Calculated properties

Task: estimate the DFT (r2SCAN) result for La(HCO2)3 in R3m.
Answer: energy above hull 123 meV/atom, cohesive energy 5.47 eV/atom and density 3.28 g/cm³

Q: What does DFT (r2SCAN) give for Ba1 In1 Zn1 in P63/mmc?
A: The absorption of a small sphere in water (400 to 700 nm) is 24 μm²/μm³ and the absorption of a small sphere in water (700 to 1350 nm) is 6.6 μm²/μm³.

Task: estimate the r2SCAN+rVV10 result for SrPd2Bi3 in C2/m.
Answer: colour CIELAB (L*) 81, colour CIELAB (a*) -1, colour CIELAB (b*) 7 and colour CIELAB (C*) 7

Q: What does DFT (r2SCAN) give for F6 Ga1 Gd1 in R-3?
A: The hole mass (in the ab plane) is 7.9 m_e and the hole mass (along c) is 5.9 m_e.

Q: What does hybrid DFT (HSE06) give for C6H6MnN4S2 in P21/c?
A: The calculated band gap is 4.47 eV.

Task: estimate the r2SCAN+rVV10 result for Ba3 Cu1 S9 U2 in Cm.
Answer: electron mass (at 4° from [101]) 1.9 m_e, electron mass (along b) 11 m_e and electron mass (at 15° from [10−1]) 13 m_e

Q: What does DFT (r2SCAN) give for Cu7 P1 Se6 in P213?
A: The nearest neighbours (P–Se) is 2.21 Å and the nearest neighbours (Cu–Se) is 2.25 Å.

Task: estimate the DFT (r2SCAN) result for YPt7 in Fm-3m.
Answer: mean Bader basin volume (Y) 11.7 Å³ and mean Bader basin volume (Pt) 16.9 Å³